LaScNi₂Ga₂ (#164), (101̄0)-oriented surface, 11.0 Å thick film; DFT-HSE06; density of states within about 0.2 eV of the Fermi energy 0.628 states/eV per atom
CeOs2Si2 (I4/mmm); DFT-HSE06 (remark: doubtful: it includes the strain energy of another functional's geometry); formation energy per atom -0.9 eV/atom
TiPdGe (#189), Sb(Pd) defect, Sb doping level: 11.1%; DFT-HSE06; density of states within about 0.4 eV of the Fermi energy 0.447 states/eV per atom
ScHfCuGa (#216); rMS-RPBEl (remark: doubtful: it includes the strain energy of another functional's geometry); formation energy per atom -0.4 eV/atom